Computed values

Within r2SCAN meta-GGA, RbC₃O₃N₇ (space group Pca2₁) is found to have a main component Vzz of the EFG tensor at Rb of 2.70 ×10²¹ V/m², an EFG asymmetry parameter η at the Rb site of 0.44, a Rb quadrupolar coupling constant CQ (absolute value) of 8.72 MHz and a Rb NQR frequency ν_NQR (highest line) of 4.50 MHz.
Within r²SCAN+rVV10, K₂SrSnCl₆ (space group R3) is found to have a main component Vzz of the EFG tensor at Sr of 1.13 ×10²¹ V/m², an EFG asymmetry parameter η at the Sr site of 0.00, a Sr quadrupolar coupling constant CQ (absolute value) of 8.35 MHz, a Sr NQR frequency ν_NQR (highest line) of 1.39 MHz, a main component Vzz of the EFG tensor at Sn of 0.59 ×10²¹ V/m² and an EFG asymmetry parameter η at the Sn site of 0.00.
Within r²SCAN+rVV10, ytterbium dibromide (space group Pbca) is found to have a main component Vzz of the EFG tensor at Yb of 3.72 ×10²¹ V/m² and an EFG asymmetry parameter η at the Yb site of 0.88.
BaFe2O(BO3)2 (space group R32) was studied in r²SCAN+U, where its main component Vzz of the EFG tensor at Ba equals -6.74 ×10²¹ V/m², its EFG asymmetry parameter η at the Ba site equals 0.01, its Ba quadrupolar coupling constant CQ (absolute value) equals 38.5 MHz, its Ba NQR frequency ν_NQR (highest line) equals 19.2 MHz, its main component Vzz of the EFG tensor at Fe equals -7.26 ×10²¹ V/m² and its EFG asymmetry parameter η at the Fe site equals 0.01.
Mg3AgAu (space group C2/m) was studied in r2SCAN meta-GGA, where its main component Vzz of the EFG tensor at Ag equals -1.71 ×10²¹ V/m² and its EFG asymmetry parameter η at the Ag site equals 0.38.
CaWON₂ (space group Pmc2₁) was studied in r2SCAN meta-GGA, where its main component Vzz of the EFG tensor at Ca equals -3.42 ×10²¹ V/m², its EFG asymmetry parameter η at the Ca site equals 0.88, its Ca quadrupolar coupling constant CQ (absolute value) equals 3.37 MHz, its Ca NQR frequency ν_NQR (highest line) equals 0.662 MHz, its main component Vzz of the EFG tensor at W equals -32.0 ×10²¹ V/m² and its EFG asymmetry parameter η at the W site equals 0.63.
Ba₃Al₂As₄ (space group Pnma) was studied in r²SCAN+rVV10, where its main component Vzz of the EFG tensor at Al equals -0.79 ×10²¹ V/m², its EFG asymmetry parameter η at the Al site equals 0.87, its Al quadrupolar coupling constant CQ (absolute value) equals 2.81 MHz and its Al NQR frequency ν_NQR (highest line) equals 0.759 MHz.
Within r2SCAN meta-GGA, Mg₂AgIn (space group P4/mmm) is found to have a main component Vzz of the EFG tensor at Mg of 0.21 ×10²¹ V/m², an EFG asymmetry parameter η at the Mg site of 0.00, a Mg quadrupolar coupling constant CQ (absolute value) of 1.02 MHz, a Mg NQR frequency ν_NQR (highest line) of 0.307 MHz, a main component Vzz of the EFG tensor at Ag of 3.33 ×10²¹ V/m² and an EFG asymmetry parameter η at the Ag site of 0.00.
Within r²SCAN+rVV10, iodine(III) fluoride (space group Pnma) is found to have a main component Vzz of the EFG tensor at I of -223 ×10²¹ V/m², an EFG asymmetry parameter η at the I site of 0.11, an I quadrupolar coupling constant CQ (absolute value) of 3715 MHz and an I NQR frequency ν_NQR (highest line) of 1112 MHz.
C₁₆H₁₃Cl₂FN₂OS (space group P-1) was studied in r²SCAN+rVV10, where its main component Vzz of the EFG tensor at O equals -15.4 ×10²¹ V/m², its EFG asymmetry parameter η at the O site equals 0.15, its O quadrupolar coupling constant CQ (absolute value) equals 9.52 MHz, its O NQR frequency ν_NQR (highest line) equals 2.84 MHz, its main component Vzz of the EFG tensor at S equals 16.2 ×10²¹ V/m² and its EFG asymmetry parameter η at the S site equals 0.55.
La₄InSi₃ (space group Pmm2) was studied in r2SCAN meta-GGA, where its main component Vzz of the EFG tensor at In equals 7.97 ×10²¹ V/m², its EFG asymmetry parameter η at the In site equals 0.76, its In quadrupolar coupling constant CQ (absolute value) equals 149 MHz and its In NQR frequency ν_NQR (highest line) equals 23.6 MHz.
elpasolite Rb₂KInF₆ was studied in r2SCAN meta-GGA, where its main component Vzz of the EFG tensor at Rb equals 0.00 ×10²¹ V/m², its main component Vzz of the EFG tensor at K equals 0.00 ×10²¹ V/m², its main component Vzz of the EFG tensor at In equals 0.00 ×10²¹ V/m², its main component Vzz of the EFG tensor at F equals 5.80 ×10²¹ V/m² and its EFG asymmetry parameter η at the F site equals 0.00.